Calculated properties

Zn₂SeTe (No. 160); PBE; ΔEf: -0.6 eV/atom
In4Sb3P (P-43m); AM05; ΔEf: -0.1 eV/atom
Mg₂ZrGeO₆ (No. 146); SevenNet-0 (machine-learned potential); ΔEf: -2.6 eV/atom
CsSrVO4 (P212121); PBE+U; ΔEf: -2.7 eV/atom
PdAu (No. 166); r2SCAN; ΔEf: -0.1 eV/atom
GeBiSb₃Te₇ (No. 156); PET-OMAD-S (machine-learned potential) (remark: doubtful: it includes the strain energy of another functional's geometry); ΔEf: -0.1 eV/atom
CsLaSi₄ (No. 47); PBE (remark: doubtful: it includes the strain energy of another functional's geometry); ΔEf: -0.2 eV/atom
LiAgH3 (R3c); PBE+D4; ΔEf: 0.0 eV/atom